Computed values

Within r²SCAN, Cs3FeSe4 (I4/mmm) (remark: not the ground state; doubtful: the cell isn't fully relaxed) is found to have a largest spin moment on one atom of 3.162 μB.

Within MS1, tetragonal Ru2Ir9Co (P4/mmm) (under biaxial strain of +1.2% in the (001) plane) (remark: doubtful) is found to have a largest spin moment on one atom of 1.757 μB.

Within HSE06, cubic HfFe2Al (Fm-3m) (-1% [110] uniaxial strain) is found to have a largest spin moment on one atom of 0.736 μB.

BaMn2NP (Cmcm) was studied in HSE06 (remark: not the ground state; doubtful: the result may owe much to the strain of another method's geometry), where its largest spin moment on one atom equals 3.221 μB.